{"formula": "near-interface Ge_In plus H in an a-HfO2/a-In3GaZn2O8 stack", "case": "3.3 angstroms inside the In3GaZn2O8 (amorphous) from interface 1", "xc": "hybrid DFT (HSE06)", "remark": "one site in one model; one charge is only metastable; the glass itself may hold the carrier; its depth differs with its charge; this method missed its lab check", "transition level above valence band of amorphous In3GaZn2O8 (+2/+1) [eV]": 3.13, "transition level above valence band of amorphous In3GaZn2O8 (+2/0) [eV]": 2.38}